Computed values

cubic AuAl2 [Fm-3m], free-standing 0.69 nm thick (111) film, 6 atomic layers thick, terminated on each side by Al 0.87 Å above the next Au plane before relaxation, current in the [1-21] direction at 300 K by PBEsol + non-self-consistent spin-orbit coupling on rescaled r2SCAN geometries (remark: not checked against measurements) -> ballistic conductance per width G/W at -0.2 eV relative to the Fermi level 5.47 G₀/nm, ballistic conductance per width G/W at -0.1 eV relative to the Fermi level 5.25 G₀/nm, ballistic conductance per width G/W at +0.1 eV relative to the Fermi level 7.57 G₀/nm, ballistic conductance per width G/W at +0.2 eV relative to the Fermi level 6.49 G₀/nm
amorphous Ga-Zn-O with Ga:Zn = 1:2, O atom (neighbours Ga at 1.84 Å (which has 4 O), Zn at 1.96 Å (4 O), Zn at 2.02 Å (4 O), Ga at 2.12 Å (4 O); 2.95 Å from the defect) at an O vacancy holding one H (charge +1; as H on metal; the missing O was bonded to 2 Ga and 1 Zn; nearest metals Zn at 1.9 Å, Ga at 2.0 Å, Ga at 2.4 Å, Zn at 3.2 Å and Ga at 3.3 Å) by r2SCAN ΔSCF (remark: not checked against measurements; a learned potential made the glass; without the cell's charged background, about 0.2 eV higher per unit of positive charge) -> O 1s BE shift vs. mean O BE of the defect-free film 0.52 eV
ZnSe, Vac_Se–In_Zn, most stable geometry for each charge state by r²SCAN (remark: the pair may not be bound; one charge would lose its carrier to a band; not checked against measurements) -> transition level ε(3+/+) measured from the VBM -0.07 eV, pressure coefficient of the (+3/+1) transition level relative to the valence band maximum -110 meV/GPa, pressure coefficient of the (+3/+1) transition level relative to the conduction band, as depth below the CBM 175 meV/GPa
the reaction Rh(acac)3* → Rh(CH3C(O)CHC(CH2)O)(acac)2* + H* on Rh(100), acac: acetylacetonate by harmonic transition-state theory on rev-vdW-DF2 (remark: this method missed its lab check on barriers) -> 200 °C forward rate constant, log10(k/s⁻¹) 10.1, 300 °C forward rate constant, log10(k/s⁻¹) 10.5, 400 °C forward rate constant, log10(k/s⁻¹) 10.9, log10(k_rev/s⁻¹) at 300 °C, per site at unit coverages -6.6, log10 of the reactive sticking probability at 300 °C 0.0
a shorted capacitor of polar (Pca21) Hf0.5Zr0.5O2 (111) between Pt(111) electrodes, 6 cation planes thick, ordered alloy, fcc Pt strained to fit the film, abrupt single-domain model, polarization counted from cubic fluorite, with 1/2 O added for each outermost cation at its top interface, polarized away from the top interface by RPBE on r2SCAN+rVV10 geometries (remark: not checked against measurements; an electrode reconstructed; an electrode reconstructed in the reference capacitor) -> n-type Schottky barrier shift at the top interface with respect to the stoichiometric case 0.73 eV
amorphous In-Zn-O with In:Zn = 1:3, In atom (with a share of the trapped electrons; neighbours O at 2.12, 2.16 and 2.18 Å; H at 2.01 Å; nearest metal Zn at 2.68 Å; 1.53 Å from the defect) at an O vacancy holding one H (charge -1; as H on metal; the missing O was bonded to 1 In and 3 Zn; nearest metals In at 1.5 Å, Zn at 1.8 Å, Zn at 1.9 Å, Zn at 2.2 Å and In at 3.3 Å) by r²SCAN (remark: not checked against measurements; a learned potential made the glass; it may ionize in a larger cell; metals trap two of the electrons, and in HSE06 such forms are almost never as stable as charge +1; without the cell's charged background, about 0.2 eV higher per unit of positive charge; with the core hole its sign may differ) -> initial-state In 1s core-level binding energy shift relative to the In average in the defect-free film 0.35 eV, In 1s binding energy shift in the initial-state approximation, relative to the same atom without the defect 0.36 eV
uncovered (111) face of CoSi2 with a terminal silicon–cobalt–silicon trilayer, Ti atom (bonded to 4 O, and to Co of the surface) of intact adsorbed Ti(OMe)4, adsorbate coverage of 0.91 per nm² by RPBE ΔSCF on r2SCAN+rVV10 geometries (remark: not checked against measurements; less sure for a transition metal in a compound) -> core-level Ti 2p3/2 binding-energy shift (relative to Ti bonded to 4 O in gaseous Ti(OMe)4, after adding the adsorbate-free surface's work function) -1.54 eV
antipolar orthorhombic (Pbca) ZrO2 with La on 6.25% of the cation sites and compensating vacancies on 1.56% of the O sites, clamped to the polar phase's (001) plane at 0% biaxial strain, in its own lowest orientation, one quasi-random Zr30La2O63 cell by HSE06 on r2SCAN+rVV10 geometries (remark: not checked against measurements) -> total energy relative to the ferroelectric orthorhombic (Pca2_1) film 1.5 meV per formula unit
Ti diffusion in bulk Ru by r2SCAN+rVV10 (remark: the same calculation in r2SCAN missed its lab check) -> overall diffusion activation energy (migration plus any defect formation) 5.29 eV
a single Hf adatom at a close-packed step of Mo(110) by r2SCAN+rVV10 (remark: this method missed its lab check on barriers; the slab's magnetism may be an artefact) -> E_a for hopping along the step foot 0.513 eV, E_ES (hopping), descent saddle relative to terrace saddle 1.567 eV, Schwoebel barrier for exchange at the step edge (descent saddle less terrace saddle) 0.991 eV
Ti(0001) (clean surface), ordered monolayer of the amine C12H27N (R-NH2 → RNH2*, R = dodecyl), 2-molecule cell, 5.39 molecules/nm² by BEEF-vdW on rev-vdW-DF2 geometries (remark: not checked against measurements; r2SCAN+rVV10's magnetism here may be an artefact; without spin, though the layer may be magnetic) -> energy of reaction per attached molecule starting from the unfunctionalised substrate and the gas (negative if downhill) -1.30 eV
ordered Hf0.5Zr0.5O2 [Pc], Y_Zr–C_O, polar orthorhombic phase, Hf and Zr in alternate (001) planes, charge 0, spin 1/2, on the O site with 2 Hf and 1 Zr at a mean 2.11 Å, about C1 symmetry, nucleus: O with 2 Zr at 2.03 to 2.11 Å and 1 Hf at 2.24 Å, 2.75 Å from the atom with the most spin by r2SCAN on HSE06 geometries (remark: this charge is never the stable one; in a test radical the isotropic part was over 25% off the all-electron value) -> ¹⁷O isotropic hyperfine coupling constant -10.3 MHz, anisotropic ¹⁷O hyperfine coupling constant b (A∥ = a + 2b) -3.58 MHz
zinc blende ZnS [F-43m], Co_Zn center, total spin moment of 3 μB in the 0 charge state and 2 μB in the -1 charge state by r²SCAN (remark: this method missed its lab check) -> transition level ε(0/-) measured from the VBM 2.30 eV, transition level ε(0/-) measured down from the CBM 0.41 eV
one Au adatom at the triangular-microfaceted B step of the Mg(0001) surface by r2SCAN+rVV10 (remark: the adatom is metastable, as it's lower once it enters or rearranges the surface) -> first-neighbor distance to Mg at the foot of the step 2.55 angstrom, Hirshfeld local magnetic moment magnitude at the bottom of the step 0.00 Bohr magnetons
ZnO (P63mc) with Mo on 6.25% of the Zn sites (2.6×10²¹ cm⁻³), periodic array of neutral dopants, at the undoped r2SCAN lattice, site symmetry m, no spin-orbit coupling by HSE06 on r2SCAN geometries (remark: not checked against measurements; another form is close in energy, and other methods may prefer it; one dopant per cell can't show mixed charge states) -> number of conduction-band electrons per donor 1
N on O's site with added F near the interface of amorphous HfO2 on amorphous In2O3, 5.5 Å into the amorphous In2O3 from interface 1 by HISS (remark: one site in one model; includes a wider rearrangement of the stack; an unsure charge correction; not checked against measurements) -> F binding energy at fixed charge state q = +4 (free-atom reference, positive = bound) 3.96 eV